{"formula": "Fe2Pt3", "sg": "Fdd2, orthorhombic", "xc": "r2SCAN+rVV10", "density of states N(E) averaged over approximately EF ± 0.2 eV [states/eV per atom]": 0.640, "DOS spin polarization near EF [%]": -50.11, "largest single-site spin moment (m_max) [μ_B]": 3.397}
{"formula": "La6In2O", "sg": "Fm-3m, cubic", "case": "neutral In vacancy, 36-atom supercell", "xc": "r2SCAN", "density of states N(E) averaged over approximately EF ± 0.4 eV [states/eV per atom]": 1.074}
{"formula": "YRu2", "sg": "P63/mmc", "case": "(10-10) surface, 4.5 Å film", "xc": "r2SCAN", "E_vac − EF [eV]": 3.06}
{"formula": "Hf2ZrS4Se2", "sg": "P3m1", "xc": "SCAN+rVV10", "theoretical largest energy gap near the Fermi level [eV]": 0.858, "theoretical HOMO-LUMO gap [eV]": 0.858}
{"formula": "PuRuB4", "sg": "Cmmm, orthorhombic", "xc": "HSE06", "remark": "not the ground state", "theoretical energy band gap [eV]": 0.00}
{"formula": "Zn8S3Se3Te2", "sg": "P3m1", "case": "neutral S vacancy (site 2 of 3), 48-atom cell", "xc": "r2SCAN", "average outward breathing displacement of the defect's nearest neighbours [Å]": -0.212, "largest host-atom relaxation distance [Å]": 0.742}
{"formula": "Nb6Zn7", "sg": "R-3m", "xc": "SOGGA", "density of states N(E) averaged over approximately EF ± 0.4 eV [states/eV per atom]": 0.679}
{"formula": "Cd6TeSe5", "sg": "P1, triclinic", "xc": "PBEsol", "theoretical energy band gap [eV]": 0.00}